First-principles data

| crystal | space group | system | observed | functional | calculated band gap [eV] |
|---|---|---|---|---|---|
| SnSi5 | P2_1/m, No. 11 | - | - | GW (G₀W₀@PBE) | 0.7 |
| ordered Mg0.5Zn0.5O | Cm, No. 8 | - | Mg0.5Zn0.5O (alloy): band gap 4.5 eV (film) | DFT-HSE06 | 3.7 |
| NaYBi6 | P4/mmm, No. 123 | -1% isotropic strain within the (001) plane | - | DFT-PBEsol | 0.0 |
| CsCl-type cesium iodide | Pm-3m, No. 221 | at a pressure of 4.5 GPa | CsI (B2 (CsCl-type), Pm-3m) at ambient pressure: band gap 6.3 eV | GW (G₀W₀@LDA) | 5.6 |
| LaY2LuO6 | Pm | +6.75% shear strain between [001] and [010] | - | HSE06@PBE | 5.8 |
| YGaAlN3 | Cm, No. 8 | +3% uniaxial deformation along [100] | - | mBJ | 3.5 |
| SrPbP | P-6m2, No. 187 | at a pressure of 4 GPa | - | DFT-PBE | 0.0 |
| SnSi3O8 | C2 | on the lattice of GeSi3O8 | - | DFT-HSE06 | 5.4 |
| ordered Ge0.5Si0.5O2 | Cmmm, No. 65 | - | - | PBE+U | 2.7 |
| Ca4As2Se | P-6m2, No. 187 | - | - | rVV10 | 0.0 |
| NiCuAl2 | P4/mmm, No. 123 | +2.4% isotropic strain within the (001) plane | - | DFT-r2SCAN | 0.0 |
| WC (tungsten carbide) | R3m, No. 160 | -2.4% isotropic strain within the (0001) plane | unstrained WC (P-6m2): band gap 0 eV (a metal, no gap) | rev-vdW-DF2 | 0.0 |
| Al2PAs | R3m | - | - | PBE0 | 2.7 |
| Co3RhAl4 | Im-3m, No. 229 | cell parameters taken from Ru3RhAl4 | - | DFT-PBE | 0.0 |
| hexagonal cadmium selenide | - | - | band gap 1.74 eV (300 K) | DFT-r2SCAN | 1.1 |
| ZrTe2 | P-3m1 | - | - | HSEsol | 0.0 |